Q: What does r2SCAN meta-GGA give for Be-doped 3C-SiC (F-43m) with 3.12% of the C sites substituted (1.5×10²¹ cm⁻³) (ordered doping, neutral -42m-symmetry centers, lattice parameters constrained to undoped r2SCAN values, excluding spin-orbit coupling) (remark: not checked against measurements; another form is close in energy, and other methods may prefer it)?
A: The magnetic moment per impurity atom is 2 Bohr magnetons, the on-site magnetic moment of beryllium is 0.42 Bohr magnetons and the magnetic moment on the atoms neighboring Be is 0.39 Bohr magnetons.

Task: estimate the LAK on r2SCAN geometries result for R3m InGaZnO<sub>4</sub> with 11.1% of the Zn atoms replaced by V (1.4×10²¹ cm⁻³) (crystal with separate Ga and Zn layers, neutral dopants in a periodic supercell, undoped r2SCAN lattice parameters, without SOC) (remark: not checked against measurements).
Answer: magnetic moment per impurity atom 2.01 Bohr magnetons, on-site magnetic moment of vanadium 1.85 Bohr magnetons and magnetic moment on the atoms neighboring V -0.01 Bohr magnetons

Task: estimate the LAK on r2SCAN geometries result for Cd-doped 3C-SiC (F-43m) with 6.25% of the Si sites substituted (3.0×10²¹ cm⁻³) (without spin-orbit coupling, periodic arrangement of neutral dopant atoms, undoped bulk r2SCAN cell dimensions) (remark: not checked against measurements; its carriers are neither clearly free nor bound).
Answer: magnetic moment per impurity atom 2 Bohr magnetons, on-site magnetic moment of cadmium 0.21 Bohr magnetons and magnetic moment on the atoms neighboring Cd 0.72 Bohr magnetons

Q: What does TASK on r2SCAN geometries give for AlN (P63mc) with Pb on 2.78% of the Al sites (1.3×10²¹ cm⁻³) (periodic array of neutral dopants, at the undoped r2SCAN lattice, no spin-orbit coupling) (remark: not checked against measurements)?
A: The magnetic moment per impurity atom is 1 Bohr magnetons, the on-site magnetic moment of lead is 0.25 Bohr magnetons and the magnetic moment on the atoms neighboring Pb is 0.61 Bohr magnetons.

Q: What does TASK on r2SCAN geometries give for ZnSe (F-43m) with Sb on 3.12% of the Se sites (6.9×10²⁰ cm⁻³) (periodic array of neutral dopants, at the undoped r2SCAN lattice, site symmetry -43m, no spin-orbit coupling) (remark: not checked against measurements; another form is close in energy, and other methods may prefer it; its carriers are neither clearly free nor bound)?
A: The magnetic moment per impurity atom is 1 Bohr magnetons, the on-site magnetic moment of antimony is 0.32 Bohr magnetons and the magnetic moment on the atoms neighboring Sb is 0.10 Bohr magnetons.

Q: What does HSE06 on r2SCAN geometries give for cadmium-doped c-BN (F-43m) (Cd on 6.25% of B sites, 5.3×10²¹ Cd atoms per cm³) (without spin-orbit coupling, periodic arrangement of neutral dopant atoms, undoped bulk r2SCAN cell dimensions) (remark: not checked against measurements; its carriers are neither clearly free nor bound)?
A: The magnetic moment per impurity atom is 1 Bohr magnetons, the on-site magnetic moment of cadmium is 0.13 Bohr magnetons and the magnetic moment on the atoms neighboring Cd is 0.49 Bohr magnetons.

Task: estimate the LAK on r2SCAN geometries result for cubic SrTiO3 (Pm-3m) with Mo on 12.5% of the Ti sites (2.1×10²¹ cm⁻³) (periodic array of neutral dopants, at the undoped r2SCAN lattice, no spin-orbit coupling) (remark: not checked against measurements; its carriers are neither clearly free nor bound).
Answer: magnetic moment per impurity atom 2 Bohr magnetons, on-site magnetic moment of molybdenum 1.33 Bohr magnetons and magnetic moment on the atoms neighboring Mo 0.00 Bohr magnetons

Task: estimate the TASK on r2SCAN geometries result for MgZnO2 (Pmc21) with W on 12.5% of the Zn sites (2.6×10²¹ cm⁻³) (ordered alloy, periodic array of neutral dopants, at the undoped r2SCAN lattice, site symmetry m, no spin-orbit coupling) (remark: not checked against measurements; the host is distorted throughout the cell; another form is close in energy, and other methods may prefer it).
Answer: magnetic moment per impurity atom 2 Bohr magnetons, on-site magnetic moment of tungsten 1.60 Bohr magnetons and magnetic moment on the atoms neighboring W 0.03 Bohr magnetons